hexagonal GaN, missing gallium atom (v_Ga), charge 0, spin 3/2, about C3v symmetry, nucleus: Ga with 4 N at 1.94 to 1.96 Å, 4.93 Å from the atom with the most spin
functional: r2SCAN on HSE06 geometries
CQ(⁶⁹Ga): 3.94 MHz
net spin within the atom's Voronoi cell: -0.001 electrons